Calculated properties

Compound, Symmetry, Functional, "Calculated excess of the least direct gap over the band gap by G0W0, before the exciton [eV]"
Al4C2SeS, #156, G0W0@r2SCAN, 0.64
magnesium zinc oxide Mg3ZnO4, #221, G0W0@r2SCAN, 1.28